{"formula": "beta-GaS", "sg": "P63/mmc, hexagonal", "xc": "HSE06+D3(BJ)", "calculated maximum bandgap in the neighbourhood of the Fermi energy [eV]": 2.418, "calculated occupied-unoccupied gap [eV]": 2.418, "lab value": "band gap = 2.5 eV"}